Simulation summary

Sc₄TiTaMo₄C₁₀ (R3̄m, #166) was studied in r2SCAN, where its K_0 equals 262 GPa.
Within G0W0 with spin-orbit coupling, SbAsTe₃ (C2/m, #12) is found to have a calculated bandgap of 0.32 eV.
Within r²SCAN+rVV10, the (20-21) surface of YRu3B2 (P6/mmm) is found to have a surface energy γ of 2.61 J m-2.
Within AMSET without the carriers' screening of phonons (r²SCAN's bands fitted to HSE06's, with spin-orbit coupling), In4Se3 (Pnnm) (temperature: 600, bands: hse06, carriers: holes, doping: 19) is found to have a thermoelectric power from AMSET for 10¹⁹ holes/cm³ at 600 K of 249 μV/K, an AMSET power factor S²σ at optimal hole doping at 600 K of 2.6 μW/(cm K²), an AMSET best-axis power factor S²σ at optimal hole doping at 600 K of 4.3 μW/(cm K²), a ratio of the maximum p-type power factor along the best axis to the worst-axis power factor at the same carrier concentration (AMSET, 600 K) of 2.6 and a dimensionless figure of merit at 600 K, optimized over hole concentration, for an assumed phonon thermal conductivity of 0.15.
La₂Mg₁₄Ga₃ (R3̄m, #166) was studied in r2SCAN, where its formation enthalpy equals -0.19 eV per atom.
Within r2SCAN, CuBe2GaSe4 (I-42m) is found to have a K_0 of 75 GPa.
Within r2SCAN, hafnium silicon selenide (P4/nmm, #129) is found to have a formation enthalpy of -1.10 eV per atom.
Within r²SCAN+U, ZnMnTi2O6 (R3) is found to have a formation enthalpy of -2.72 eV per atom.
Within r2SCAN, AgSi₂As₃ (Imm2, #44) is found to have a magnetic moment per atom of 0.00 μB per atom.
LiBi₃ (Pmmm, #47) was studied in r2SCAN, where its mass per unit volume equals 8.95 g cm⁻³, its energy above the convex hull of competing phases equals 81 meV/atom, its E_coh equals 2.23 eV per atom and its total DOS at the Fermi energy equals 0.41 per eV per atom.
CaRhAl₄As₂ (R3̄m, #166) was studied in r2SCAN, where its mass per unit volume equals 4.18 g cm⁻³, its E_coh equals 4.30 eV per atom and its total DOS at the Fermi energy equals 0.10 per eV per atom.
NbV₂ (Fd3̄m, #227) was studied in r²SCAN+rVV10, where its formation enthalpy equals -0.05 eV per atom.
Within r²SCAN, from the optical spectrum, Li₃CuS₈ (R3̄, #148) is found to have a conduction-electron plasma energy of 3.25 eV.
Within r2SCAN, La₄Ge₃ (I4̄3d, #220) is found to have a luminous transmittance in daylight (10 nm film) of 28 %, a quasi-static Q_LSPR (−ε_1/ε_2) at 350 nm of 0.00, a 350 nm reflectivity of 41 % and a polarization-dependent reflectance difference (350 nm) of 0 points.
Cu2AuNbTe4 (P-42m) was studied in r²SCAN+rVV10, where its volume equals 27.0 Å³ per atom.
Pa₂TlC (R3̄m, #166) was studied in HSE06, intrinsic part, bands filled at 300 K, where its intrinsic spin Hall conductivity calculated with HSE06 equals -251 ħ/e S/cm and its collinear spin Hall conductivity from HSE06 with spins parallel to the spin current equals 44 ħ/e S/cm.